r2SCAN+rVV10 run on a-SiCN:H (39 at.% H, Si36N22C28H54), reaction Si-H + NH3 → Si-NH2 + H2 of one molecule with one Si-H bond, at one 1.49 Å bond picked as typical, with the attacked Si bonded to 2 H and 2 C, and the leaving H to 1 Si, with the molecule beside it, before it reacts (remark: the glass is a bond-switching model) finished: distance from the attacked Si to the leaving H = 1.50 Å, distance from the attacked Si to the molecule's N = 4.94 Å, distance from the molecule's N to the transferred H = 1.02 Å, distance from the leaving H to the transferred H = 4.40 Å
r2SCAN+rVV10 run on hydrogenated amorphous silicon carbide (SiC:H) with 42% H (modelled as Si40C44H60), reaction Si-H + HF → Si-F + H2 of one molecule with one Si-H bond, at one 1.51 Å bond picked as typical, with the attacked Si bonded to 1 H and 3 C, and the leaving H to 1 Si, with the molecule beside it, before it reacts (remark: the glass is a bond-switching model) finished: distance from the attacked Si to the leaving H = 1.51 Å, distance from the attacked Si to the molecule's F = 4.83 Å, distance from the molecule's F to the transferred H = 0.96 Å, distance from the leaving H to the transferred H = 2.83 Å
r2SCAN+rVV10 run on a-Si:H supercell of composition H12Si108 (hydrogen atomic fraction 10%), reaction Si-H + HF → Si-F + H2 of one molecule with one Si-H bond, at one 1.49 Å bond picked for a low transition state, with the attacked Si bonded to H at 1.49, H at 1.49, Si at 2.30 and Si at 2.30 Å, and the leaving H to Si at 1.49 Å, the 1st of 2 such, with the molecule beside it, before it reacts (remark: a learned potential made the glass) finished: distance from the attacked Si to the leaving H = 1.49 Å, distance from the attacked Si to the molecule's F = 4.65 Å, distance from the molecule's F to the transferred H = 0.94 Å, distance from the leaving H to the transferred H = 4.40 Å
r2SCAN+rVV10 run on hydrogenated amorphous silicon carbonitride (SiCN:H) with 21% H (modelled as Si46N32C26H28), reaction Si-H + H2O → Si-OH + H2 of one molecule with one Si-H bond, at one 1.46 Å bond picked as typical, with the attacked Si bonded to 1 H and 3 N, and the leaving H to 1 Si, with the molecule beside it, before it reacts (remark: the glass is a bond-switching model; other bonds change too) finished: distance from the attacked Si to the leaving H = 1.46 Å, distance from the attacked Si to the molecule's O = 3.71 Å, distance from the molecule's O to the transferred H = 0.99 Å, distance from the leaving H to the transferred H = 2.12 Å
r2SCAN+rVV10 run on a-SiN:H ([H] = 20 at.%, cell composition Si44N62H26), reaction Si-H + H2O → Si-OH + H2 of one molecule with one Si-H bond, at one 1.48 Å bond picked for a low transition state, with the attacked Si bonded to 1 H and 3 N, and the leaving H to 1 Si, with the molecule beside it, before it reacts (remark: the glass is a bond-switching model) finished: distance from the attacked Si to the leaving H = 1.48 Å, distance from the attacked Si to the molecule's O = 5.23 Å, distance from the molecule's O to the transferred H = 0.99 Å, distance from the leaving H to the transferred H = 3.87 Å